Calculated properties

HfSnSi2O8 (I-4m2, #119), uniaxial [001] strain of -1.5%, laterally clamped / GGA-PBEsol / harmonic average of the effective mass of holes over crystal directions: 2.201 mₑ / total energy per atom referenced to zero strain: 3.789 meV atom⁻¹ / stress along the uniaxial loading direction (positive for tension): -7.328 GPa